Calculated properties

* rhombohedral Zn2WTe2Cl4 in R3m: r²SCAN+rVV10 D_calc 5.77 g/cm³, formation energy ΔEcp relative to the most competing phases 26 meV/atom, E_coh per atom 3.38 eV/atom